Crystal	Space group	Method	Ca-3d N(EF) per eV per Ca atom	Pd-4d N(EF) per eV per Pd atom	Si-3p N(EF) per eV per Si atom
Pd2Ca2Si	C2/c	r2SCAN	0.35	0.21	0.78